Relaxed structures from a DFT study of the reaction HCHO* → CH2* + O* on Ru(0001) precovered with 1.3 cod per nm²

They can include metastable forms and reference structures, such as a clean host or a free molecule. Learned potentials proposed many of the starting structures, and made any amorphous part.

A slab (C16H24Ru100), relaxed in rev-vdW-DF2 with the first 50 atoms held:
140
Lattice="13.5531 0 0 -6.7765 11.7373 0 0 0 25" pbc="T T F"
Ru 0 1.565 6
Ru 2.711 1.565 6
Ru 5.421 1.565 6
Ru 8.132 1.565 6
Ru 10.842 1.565 6
Ru -1.355 3.912 6
Ru 1.355 3.912 6
Ru 4.066 3.912 6
Ru 6.777 3.912 6
Ru 9.487 3.912 6
Ru -2.711 6.26 6
Ru 0 6.26 6
Ru 2.711 6.26 6
Ru 5.421 6.26 6
Ru 8.132 6.26 6
Ru -4.066 8.607 6
Ru -1.355 8.607 6
Ru 1.355 8.607 6
Ru 4.066 8.607 6
Ru 6.776 8.607 6
Ru -5.421 10.955 6
Ru -2.711 10.955 6
Ru 0 10.955 6
Ru 2.711 10.955 6
Ru 5.421 10.955 6
Ru 1.355 0.782 8.138
Ru 4.066 0.782 8.138
Ru 6.777 0.782 8.138
Ru 9.487 0.782 8.138
Ru 12.198 0.782 8.138
Ru 0 3.13 8.138
Ru 2.711 3.13 8.138
Ru 5.421 3.13 8.138
Ru 8.132 3.13 8.138
Ru 10.843 3.13 8.138
Ru -1.355 5.477 8.138
Ru 1.355 5.477 8.138
Ru 4.066 5.477 8.138
Ru 6.777 5.477 8.138
Ru 9.487 5.477 8.138
Ru -2.711 7.825 8.138
Ru 0 7.825 8.138
Ru 2.711 7.825 8.138
Ru 5.421 7.825 8.138
Ru 8.132 7.825 8.138
Ru -4.066 10.172 8.138
Ru -1.355 10.172 8.138
Ru 1.355 10.172 8.138
Ru 4.066 10.172 8.138
Ru 6.777 10.172 8.138
Ru 0.005 1.562 10.261
Ru 2.72 1.586 10.272
Ru 5.417 1.556 10.263
Ru 8.134 1.565 10.269
Ru 10.844 1.556 10.271
Ru -1.362 3.912 10.265
Ru 1.371 3.9 10.262
Ru 4.047 3.896 10.258
Ru 6.795 3.917 10.265
Ru 9.494 3.93 10.283
Ru -2.726 6.247 10.264
Ru 2.718 6.245 10.281
Ru 0.018 6.268 10.272
Ru 5.419 6.259 10.263
Ru 8.15 6.255 10.265
Ru -4.062 8.6 10.279
Ru -1.344 8.607 10.281
Ru 1.356 8.613 10.267
Ru 4.069 8.611 10.27
Ru 6.78 8.609 10.268
Ru -2.708 10.948 10.27
Ru -5.415 10.957 10.266
Ru 0.004 10.958 10.267
Ru 2.713 10.953 10.277
Ru 5.425 10.954 10.276
Ru 1.318 0.725 12.325
Ru 6.815 0.774 12.323
Ru 9.484 0.765 12.337
Ru 12.185 0.757 12.324
Ru -0.002 3.077 12.336
Ru 5.44 3.117 12.336
Ru 8.1 3.071 12.321
Ru -1.351 5.518 12.333
Ru 4.098 5.539 12.321
Ru 6.785 5.461 12.343
Ru 0.035 7.846 12.33
Ru 2.73 7.832 12.328
Ru 5.38 7.836 12.323
Ru -2.68 7.882 12.326
Ru -4.058 10.168 12.327
Ru -1.359 10.162 12.332
Ru 1.352 10.174 12.339
Ru 4.078 10.168 12.336
Ru 6.795 10.181 12.332
Ru 4.066 0.743 12.371
Ru 10.845 3.097 12.363
Ru 1.386 5.512 12.366
Ru 8.163 7.86 12.377
Ru 2.719 3.126 12.822
Ru 9.506 5.477 12.825
H 4.293 0.948 14.248
H 5.453 2.885 14.186
H -0.069 3.324 14.164
H -1.317 5.34 14.181
H 1.124 5.302 14.236
H 6.715 5.72 14.163
H 7.847 7.68 14.225
C 1.085 3.137 14.315
C 4.309 3.1 14.332
H 11.067 3.355 14.271
C -2.466 5.515 14.334
C 7.872 5.523 14.317
C 3.578 1.849 14.4
C 10.373 4.257 14.433
C 1.817 4.385 14.398
C 8.583 6.784 14.381
H -2.002 7.506 14.921
H 0.576 1.18 14.968
H 7.414 3.553 14.972
H 4.774 5.076 14.969
C 1.197 2.016 15.336
C 4.184 4.223 15.348
C -2.596 6.663 15.322
C 7.993 4.414 15.351
C -4.042 7.126 15.543
C 2.634 1.519 15.552
C 9.436 3.957 15.598
C 2.74 4.692 15.575
H 2.618 0.427 15.689
H -4.052 8.217 15.692
H 9.442 2.872 15.787
H 2.739 5.778 15.752
H 0.744 2.339 16.295
H 4.654 3.919 16.305
H 7.509 4.726 16.298
H -2.12 6.386 16.285
H 3.061 1.946 16.478
H 2.315 4.223 16.48
H 9.848 4.436 16.504
H 9.093 6.679 16.463
